Calculated properties

1. AgZnInTe$_3$ in No. 122, carriers: electrons: HSE06 m$_e$* (HSE06, lightest direction) 0.10 m₀, HSE06 conduction-band effective mass in the heavy-mass direction 0.10 m₀, assured DOS mass m$_d$* for electrons from HSE06 0.09 m₀, HSE06 Fermi surface complexity factor for electrons 0.9, assured Fermi surface complexity factor for electrons from HSE06 0.9, minimum vertical separation between the two lowest conduction bands near the CBM (HSE06) 0.91 eV
2. ordered Sc$_{1.5}$Al$_{0.5}$N in No. 194: PBEsol modulus of rigidity 96 GPa, E-modulus 232 GPa
3. rocksalt calcium telluride: r²SCAN ρ 4.28 g/cm^3, cohesive energy per atom 4.10 eV/atom; vs observed: density 4.33 g/cm³ (B1), cohesive energy 662 kJ/mol (heats of formation)
4. Au$_3$Sn in No. 139: r²SCAN V/N 19 A^3/atom
5. SrSc$_2$F$_8$ in No. 12: DD-RSH-CAM with spin-orbit coupling calculated DD-RSH-CAM minimum direct gap minus fundamental gap 0.07 eV
6. Sn$_5$W$_8$O$_{22}$ in No. 176: r²SCAN ρ 8.31 g/cm^3, decomposition energy ΔE$_d$ (compound minus competing phases) 6 meV per atom, cohesive energy per atom 6.04 eV/atom
7. SrPdHg$_4$ in No. 63, temperature: 300: self-consistent phonons (a learned potential corrected by r²SCAN, on DFT's structure as the potential relaxed it when warm) onset temperature of phonon stability (SCPH, ML potential corrected to r²SCAN) 0.0 K, degree of anharmonicity σ at 300 K from SCPH with a machine-learned potential corrected to r2SCAN, neglecting zero-point vibrations 0.37
8. ordered Sr$_{0.75}$Ca$_{0.25}$S in No. 65: TASK calculated E$_g$,dir^TASK − E$_g$,fund^TASK 0.00 eV
9. Ru3Si in P4/mmm: r²SCAN compression modulus 304 GPa
10. MnPt$_8$ in No. 139: r²SCAN, with independent particles k (film, λ = 193 nm) 1.37, n (film, λ = 193 nm) 1.43, thickness needed to block 193 nm light to OD 3 80 nm
11. ordered In$_{0.5}$Al$_{0.5}$S in No. 156, gap: HSE06, wavelength: 589, thickness: 500: r²SCAN with spin-orbit coupling, by independent particles and with the shift to HSE06's gap (remark: rough) α at 589 nm with spin–orbit interaction 7.07 per μm
12. pseudolyonsite (copper(II) orthovanadate): r²SCAN+U ρ 4.68 g/cm^3, decomposition energy ΔE$_d$ (compound minus competing phases) -3 meV per atom; vs observed: Cu3V2O8 (mcbirneyite, P-1): density 4.5 g/cm³ (calculated from X-ray cell)
13. Hf3SnO8 in P1, temperature: 300, grain: 20: Boltzmann equation in r²SCAN r2SCAN BTE lattice thermal conductivity at 300 K, averaged over x, y and z 6.89 W/m·K, lattice thermal conductivity along the least conductive direction at 300 K (BTE, r2SCAN) 5.85 W/m·K, lattice thermal conductivity anisotropy ratio κ$_{max}$/κ$_{min}$ at 300 K (BTE, r2SCAN) 1.31, mean fractional phonon linewidth at T = 300 K from r²SCAN Boltzmann transport calculations 1.72 %, relative coherence contribution to the lattice thermal conductivity at 300 K (BTE, r2SCAN) 4.71 %, average lattice thermal conductivity at 300 K for a grain size of 20 nm (r2SCAN) 2.91 W/m·K
14. TaMn3 in Fm-3m, j: 1.05, double counting: fixed, bands: r2scan, kelvin: 600, wavelength: 5000: r²SCAN+DMFT at 600 K with J = 1.05 eV and a fixed double counting paramagnetic gap from the DMFT optics calculation 0.0 eV, DMFT-calculated reflectivity R at λ = 5000 nm 84 %, α$_{DMFT}$(λ = 5000 nm) 29.1 per μm, optical spectral weight ratio SW_DMFT/SW_band (0.5 eV cutoff) 70 %, solar absorptivity of the planar metal surface from dynamical mean-field theory 37 %, daylight transmittance of a 10 nm film of the metal from dynamical mean-field theory 21 %
15. rhombohedral BiAl(BO3)2 in R-3: r²SCAN compression modulus 172 GPa
16. ZnNi$_9$O$_{10}$ in No. 2: r²SCAN+U highest Γ-point phonon frequency without LO–TO splitting 547 cm^-1, strongest IR peak intensity normalized to the sum of all IR intensities 29 %, IR intensity of the strongest mode 3271 km/mol per formula unit, total integrated infrared absorption intensity per unit volume 61.23 km/mol per Å³, frequency of the most intense IR-active mode 370 cm^-1